DFT results

Q: What does r²SCAN give for cubic Zr3Cu3O (Fd-3m, #227)?
A: The elastic constant (C11) is 245 GPa, the elastic constant (C12) is 110 GPa and the elastic constant (C44) is 68.4 GPa.

Q: What does r²SCAN give for rhombohedral ordered MgSe0.5S0.5 (R-3m, #166)?
A: The elastic constant (C11) is 142 GPa, the elastic constant (C12) is 39.0 GPa, the elastic constant (C13) is 36.6 GPa, the elastic constant (C33) is 144 GPa, the elastic constant (C44) is 49.9 GPa and the elastic constant (C14) is -3.4 GPa.

Task: estimate the r²SCAN result for cubic Mg6Cu16Si7 (Fm-3m, #225).
Answer: elastic constant (C11) 195 GPa, elastic constant (C12) 86.6 GPa and elastic constant (C44) 72.9 GPa

Task: estimate the r²SCAN result for TaIr2 (I41/amd).
Answer: elastic constant (C11) 514 GPa, elastic constant (C12) 247 GPa, elastic constant (C13) 220 GPa, elastic constant (C33) 514 GPa, elastic constant (C44) 128 GPa and elastic constant (C66) 211 GPa

Q: What does r2SCAN+U give for orthorhombic BaLa4Cr4TiO15 (Cmmm, #65)?
A: The elastic constant (C11) is 347 GPa, the elastic constant (C12) is 132 GPa, the elastic constant (C13) is 103 GPa, the elastic constant (C22) is 354 GPa, the elastic constant (C23) is 102 GPa and the elastic constant (C33) is 370 GPa.

Q: What does r²SCAN give for Mn4ZnAlC2 (P-6m2)?
A: The elastic constant (C11) is 279 GPa, the elastic constant (C12) is 57.7 GPa, the elastic constant (C13) is 90.5 GPa, the elastic constant (C33) is 283 GPa and the elastic constant (C44) is 99.4 GPa.

Task: estimate the r²SCAN result for monoclinic CaGeIrO5 (C2/c, #15) (remark: elastically unstable).
Answer: elastic constant (C44) 12.4 GPa, elastic constant (C55) 85.1 GPa, elastic constant (C66) 1.6 GPa, elastic constant (C15) 38.6 GPa, elastic constant (C25) 7.9 GPa and elastic constant (C35) -30.2 GPa

Task: estimate the r²SCAN result for orthorhombic Mg6IrAu5 (Cmmm, #65).
Answer: elastic constant (C11) 175 GPa, elastic constant (C12) 39.6 GPa, elastic constant (C13) 90.1 GPa, elastic constant (C22) 164 GPa, elastic constant (C23) 87.8 GPa and elastic constant (C33) 130 GPa

Q: What does r2SCAN+rVV10 give for triclinic La3AuS6 (P-1, #2)?
A: The elastic constant (C44) is 20.3 GPa, the elastic constant (C55) is 32.2 GPa, the elastic constant (C66) is 16.2 GPa, the elastic constant (C14) is -0.3 GPa, the elastic constant (C15) is -4.0 GPa and the elastic constant (C16) is -10.3 GPa.

Q: What does r²SCAN give for monoclinic Ca2VO3(AsO4) (Cm, #8)?
A: The elastic constant (C46) is 17.0 GPa.

Task: estimate the r²SCAN result for La8MgAg2 (C2/m).
Answer: elastic constant (C44) 17.5 GPa, elastic constant (C55) 10.5 GPa, elastic constant (C66) 15.1 GPa, elastic constant (C15) -3.7 GPa, elastic constant (C25) 3.2 GPa and elastic constant (C35) -5.3 GPa

Task: estimate the r2SCAN+rVV10 result for monoclinic Au2AsTe (Cm, #8).
Answer: elastic constant (C11) 38.2 GPa, elastic constant (C12) 26.7 GPa, elastic constant (C13) 33.7 GPa, elastic constant (C22) 116 GPa, elastic constant (C23) 62.6 GPa and elastic constant (C33) 78.1 GPa